Simulation summary

formula & system & functional & remark & thermochemical threshold Eth(0 K) [eV] \\
\hline
electron-induced cleavage of a free ReO3(OH) molecule into neutral ReO3, the OH⁺ fragment ion and 2 outgoing electrons & - & PBE0-D3(BJ)//ωB97X-D3(BJ) & not checked against measurements & 17.52 \\
gas-phase dissociative electron attachment e⁻ + AlHEt → AlH⁻ + C2H5 & - & PBE0-D3(BJ)//ωB97X-D3(BJ) & not checked against measurements & 1.48 \\
dissociative electron capture by gaseous CBr3 to give CBr2 + Br⁻ & - & r2SCAN-D4//ωB97X-D3(BJ) & not checked against measurements & -0.85 \\
the gas-phase dissociative electron attachment e⁻ + GaH2(AsH3) → GaH(AsH3)⁻ + H & - & ωB97M-V//ωB97X-D3(BJ) & not checked against measurements & 1.62 \\
gas-phase dissociative ionization e⁻ + RhCp(py) → RhCp + pyridine⁺ + 2 e⁻ & py: pyridine & B2GP-PLYP-D3(BJ)//ωB97X-D3(BJ) & not checked against measurements & 11.70 \\
gas-phase dissociative electron attachment e⁻ + PH(NHMe)2 → PH(NHMe) + NHMe⁻ & - & PBE0-D3(BJ)//ωB97X-D3(BJ) & not checked against measurements & 2.73 \\
gas-phase dissociative ionization e⁻ + BH(NMe2) → B(NMe2) + H⁺ + 2 e⁻ & - & ωB97M-V//ωB97X-D3(BJ) & not checked against measurements & 16.31 \\
TaHF2⁻ formation by electron attachment to gas-phase TaH2F2 with loss of a neutral hydrogen atom & - & B2GP-PLYP-D3(BJ)//ωB97X-D3(BJ) & not checked against measurements & 2.15 \\
RuOBr2⁺ + O + 2e⁻ channel in electron ionization of gaseous RuO2Br2 & - & r2SCAN-D4//ωB97X-D3(BJ) & not checked against measurements & 13.41 \\
the gas-phase dissociative electron attachment e⁻ + ZnMe(nBu) → ZnMe + nBu⁻ & - & B2GP-PLYP-D3(BJ)//ωB97X-D3(BJ) & not checked against measurements & 2.99 \\
gas-phase ion-pair formation e⁻ + SiMe2F → SiMe2⁺ + F⁻ + e⁻ & - & B2GP-PLYP-D3(BJ)//ωB97X-D3(BJ) & not checked against measurements & 9.83 \\
dissociative ionization of gaseous OsH by electron impact to give Os + H⁺ + 2 e⁻ & - & PBE0-D3(BJ)//ωB97X-D3(BJ) & not checked against measurements & 16.28 \\
VO⁻ formation by electron attachment to gas-phase VOBr with loss of a neutral bromine atom & - & CCSD(T)//ωB97X-D3(BJ) & not checked against measurements; some of this molecule's thresholds have a large triples correction; spin-contaminated & 2.63 \\
dissociative electron capture by gaseous SF4Br to give SF3Br + F⁻ & - & CCSD(T)//ωB97X-D3(BJ) & not checked against measurements; a species has a lower, rearranged form; the neutral has a lower form & -1.93 \\
the gas-phase dissociative ionization e⁻ + W(CO)4(NCMe) → W(CO)4 + MeCN⁺ + 2 e⁻ & NCMe: acetonitrile & PBE0-D3(BJ)//ωB97X-D3(BJ) & not checked against measurements & 13.44 \\
dissociative ionization of gaseous PdO by electron impact to give Pd + O⁺ + 2 e⁻ & - & B2GP-PLYP-D3(BJ)//ωB97X-D3(BJ) & not checked against measurements & 15.70 \\
gas-phase dissociative ionization e⁻ + Al(iPr)Cl → Al(iPr)⁺ + Cl + 2 e⁻ & - & r2SCAN-D4//ωB97X-D3(BJ) & not checked against measurements & 11.01 \\
AlF⁺ + OH⁻ channel in the electron-impact ion-pair dissociation of gas-phase AlF(OH) & - & B2GP-PLYP-D3(BJ)//ωB97X-D3(BJ) & not checked against measurements & 11.16 \\
the gas-phase dissociative electron attachment e⁻ + Si(SiH3)Cl → SiCl + SiH3⁻ & - & r2SCAN-D4//ωB97X-D3(BJ) & not checked against measurements & 0.98 \\
the gas-phase ion-pair formation e⁻ + MoF2(OH) → MoF(OH)⁺ + F⁻ + e⁻ & - & ωB97M-V//ωB97X-D3(BJ) & not checked against measurements & 10.04 \\
the gas-phase dissociative ionization e⁻ + VCl3(OEt) → VCl2(OEt) + Cl⁺ + 2 e⁻ & - & r2SCAN-D4//ωB97X-D3(BJ) & not checked against measurements & 16.60 \\
the gas-phase dissociative ionization e⁻ + GeMe3(Me-amd) → GeMe2(Me-amd) + CH3⁺ + 2 e⁻ & Me-amd: N,N'-dimethylacetamidinato & PBE0-D3(BJ)//ωB97X-D3(BJ) & not checked against measurements & 13.29 \\
fragmentation of gaseous TaF4(OH) into TaF4 and OH⁻ upon electron capture & - & B2GP-PLYP-D3(BJ)//ωB97X-D3(BJ) & not checked against measurements & 3.32 \\
gas-phase dissociative ionization e⁻ + SnMe3(NCO) → SnMe2(NCO)⁺ + CH3 + 2 e⁻ & - & PBE0-D3(BJ)//ωB97X-D3(BJ) & not checked against measurements & 9.80 \\